According to DD-PBE0 on HSE06 geometries, a Nb–Ge defect pair (Nb(Zr)–Ge(Zr)) in baddeleyite (ZrO2) (charge -2, spin 1/2, about C1 symmetry) has a total spin population on the Ge atoms of 0.00 electrons, a total spin population on the Nb atoms of 0.75 electrons, a total spin population on the O atoms of 0.20 electrons and a total spin population on the Zr atoms of 0.06 electrons.
At the r2SCAN on HSE06 geometries level, a Si–N defect pair (Si(Ge)–N(Ge)) in Ge (at the measured lattice, charge 0, spin 1/2, about Cs symmetry) shows a total spin population on the Ge atoms of 0.89 electrons, a total spin population on the N atoms of 0.09 electrons and a total spin population on the Si atoms of 0.01 electrons.
At the DD-PBE0 on HSE06 geometries level, Si on Ge's site next to a vacancy of O in rutile GeO2 in P42/mnm (charge +1, spin 1/2, about C2v symmetry) (remark: this charge is never the stable one) shows a total spin population on the Ge atoms of 0.52 electrons, a total spin population on the O atoms of 0.45 electrons and a total spin population on the Si atoms of 0.03 electrons.